Calculated properties

CsH2PO3S in No. 8; PBEsol (remark: doubtful); hole mass (harmonic mean over directions) 2.264 m_e
Rh2Zn2InScO8 in No. 12; r²SCAN; hole mass (harmonic mean over directions) 1.792 m_e; highest zone-centre vibration of the computed cell 638.1 cm⁻¹; energy of mixing from ScZnRhO4 and InZnRhO4 in the Imma structure 3.588 meV/atom
PbSrLi2P2 in No. 164; PBEsol (remark: doubtful: the gap is so narrow that the bands may be inverted); hole mass (harmonic mean over directions) 0.204 m_e
TaPb2ScO6 in No. 38; PBEsol; hole mass (harmonic mean over directions) 0.568 m_e; shear modulus (Hill average) 52.92 GPa; Young's modulus (Hill average) 138.3 GPa; Poisson's ratio (Hill average) 0.307; longitudinal speed of sound in a polycrystal 4.599 km/s
MoPbSe4 in No. 88; TASK (remark: doubtful); hole mass (harmonic mean over directions) 0.972 m_e
ScBrI2 in Cm; LDA (remark: doubtful); hole mass (harmonic mean over directions) 1.703 m_e
HfN2O6F2 in No. 164; rVV10 (remark: doubtful); hole mass (harmonic mean over directions) 2.786 m_e
B1 silver chloride; LDA; hole mass (harmonic mean over directions) 0.579 m_e
CsKAuP in Ama2; LDA; hole mass (harmonic mean over directions) 1.251 m_e
Al3GaSb3As in No. 6; PBEsol (remark: doubtful: the gap is so narrow that the bands may be inverted); hole mass (harmonic mean over directions) 0.111 m_e
MoScN3 in No. 26; r²SCAN+SOC; hole mass (harmonic mean over directions) 1.125 m_e
stannite copper zinc silicon sulfide; WC; hole mass (harmonic mean over directions) 0.485 m_e
BiMg2AsP2 in No. 1; PBEsol; hole mass (harmonic mean over directions) 0.412 m_e; shear modulus (Hill average) 15.48 GPa; Young's modulus (Hill average) 39.56 GPa; highest zone-centre vibration of the computed cell 415.0 cm⁻¹; Poisson's ratio (Hill average) 0.278; longitudinal speed of sound in a polycrystal 3.300 km/s
ZnAgNaS2 in No. 156; r²SCAN (remark: doubtful: the gap is so narrow that the bands may be inverted); hole mass (harmonic mean over directions) 0.319 m_e
CdZn2MgS2Se2 in No. 6; PBEsol; hole mass (harmonic mean over directions) 0.334 m_e; shear modulus (Hill average) 22.15 GPa; Young's modulus (Hill average) 59.37 GPa; highest zone-centre vibration of the computed cell 344.6 cm⁻¹; energy of mixing from MgCd3S2Se2 and MgZn3S2Se2 in the Pm structure -2.278 meV/atom; Poisson's ratio (Hill average) 0.340
MoCs2OBr5 in No. 107; N12-SX; hole mass (harmonic mean over directions) 2.522 m_e; largest spin moment on one atom 0.864 μB